Calculated properties

When Fe on Ga's site in wurtzite GaN in P63mc (charge -1, spin 2, about Cs symmetry, nucleus: Ga with 4 N at 1.90 to 1.96 Å, 3.19 Å from the atom with the most spin, mean of 2 alike) is calculated with DD-PBE0 on HSE06 geometries, the quadrupole coupling eQVzz/h of ⁶⁹Ga is -13.4 MHz and the net spin on the atom (in its Voronoi cell) is 0.006 electrons. We ran DD-PBE0 on HSE06 geometries on O-site C next to an O-site vacancy ($\mathrm{C_{O}}$–$\mathrm{V_{O}}$) in monoclinic gallium sesquioxide (charge +1, spin 1/2, on the O site with 3 Ga at a mean 1.91 Å and the O site with 4 Ga at a mean 2.01 Å, about Cs symmetry, nucleus: Ga with 4 O at 1.79 to 2.04 Å, part of the defect, 4.96 Å from the atom with the most spin) (remark: this charge is never the stable one) and found that its quadrupole coupling eQVzz/h of ⁶⁹Ga is 62.1 MHz and its net spin on the atom (in its Voronoi cell) is 0.000 electrons. When Ga-site Ir ($\mathrm{Ir_{Ga}}$) in indium gallium zinc oxide (InGaZnO$_{4}$) in P2/m (Ga and Zn ordered in rows, charge +1, spin 1/2, about Cs symmetry, nucleus: Ga with 5 O at 1.85 to 2.20 Å, 3.43 Å from the atom with the most spin, mean of 2 alike) is calculated with DD-PBE0 on HSE06 geometries, the quadrupole coupling eQVzz/h of ⁶⁹Ga is -14.3 MHz and the net spin on the atom (in its Voronoi cell) is 0.012 electrons.